Task: estimate the Meep, on r2SCAN result for Mn₂IrBe₃ (#194).
Answer: contrast of the reticle's dense line/space pattern 93.1 % and reticle-induced offset in best focus between two pitches 12.6 nm

Task: estimate the hybrid DFT (HSE06) result for perovskite strontium hafnium sulfide (wavelength: 248).
Answer: HSE06 refractive index at 248 nm 2.04 and HSE06 birefringence at 248 nm 0.055

Q: What does hybrid DFT (HSE06) give for HfZrON₂ (#73)?
A: The calculated bandgap is 2.85 eV.

Task: estimate the DFT (r2SCAN) result for ScGaTeO₆ (#102).
Answer: bulk modulus B 199 GPa

Task: estimate the DFT (r2SCAN) result for Li₄CuAl₄Si₃ (#215).
Answer: shear modulus 38 GPa and tensile modulus 95 GPa

Q: What does DFT (r2SCAN) give for MnGeO4 (Pmmm)?
A: The calculated bandgap is 1.17 eV.

Q: What does r2SCAN+rVV10 give for the (112̄) face of Rb₆PdGe₄Cl₂₄ (#12)?
A: The surface energy γ is 0.15 J/m².

Q: What does revTPSS give for In₂Ti₅O₁₂ (#12)?
A: The ρ_calc is 4.64 g/cm³.

Q: What does DFT (r2SCAN) give for OsSb3 (Im-3)?
A: The average volume per atom is 25.7 Å3/atom.

Task: estimate the DFT (r2SCAN) result for GaGe₆Sb (#121).
Answer: bulk modulus B 63 GPa

Q: What does DFT (r2SCAN) give for KCu₃Sn₂O₆ (#12)?
A: The ρ_calc is 5.50 g/cm³, the energy relative to the most stable decomposition products is 76 meV per atom and the cohesive energy is 4.30 eV atom⁻¹.

Q: What does DFT (r2SCAN) give for Sc₃B₄O (#44)?
A: The r2SCAN resistivity of a square wire of width 8 nm at 300 K, including any spin-orbit correction is 22.7 μΩ-cm, the electron transport relaxation time τtr at 300 K (Drude model, r2SCAN, incl. any SOC correction) is 17.7 fs, the phonon-limited resistivity at 77 K from the Ziman formula (r2SCAN, including any spin-orbit correction) is 1.36 μΩ-cm, the unscreened free-carrier plasma energy (r2SCAN meta-GGA, any SOC correction included) is 3.46 eV, the phonon-limited TCR at 300 K is 0.477 % per K and the resistivity along the most resistive direction divided by that along the least resistive (r²SCAN, any spin-orbit correction included) is 39.99.

Task: estimate the DD-r2SCANH with spin-orbit coupling result for Al₂GeTe (#122).
Answer: calculated bandgap 1.62 eV

Task: estimate the DFT (r2SCAN) result for Co₃Ge₂Sb (#191).
Answer: bulk modulus B 169 GPa

Q: What does r2SCAN+rVV10 give for the (001) face of NaCa₂Y₂AsS₄ (#12)?
A: The surface energy γ is 0.79 J/m².

Task: estimate the DFT (r2SCAN) result for lanthanum nickel borocarbide (#139).
Answer: bulk modulus B 174 GPa